## cubic Y2O3 [Ia-3], vacancy of O next to interstitial H, charge +1
DFT-r2SCAN results
remark: such values missed their lab check, which had only other elements; the H fills the vacancy
initial-state Y 3d core-level shift ΔEB with respect to the perfect crystal for the atom at 2.3 Å from the defect centre: 0.47 eV
average initial-state Y 3d core-level shift (CLS, binding-energy scale) from pristine bulk for 2 atoms in the shell 2.4 Å from the defect center, lower in value of the shell's 2 environments: 0.42 eV
initial-state chemical shift of the yttrium 3d binding energy, referenced to the perfect lattice, for the atom with the higher value of 2 distinct kinds lying 2.4 Å from the centre of the defect: 0.48 eV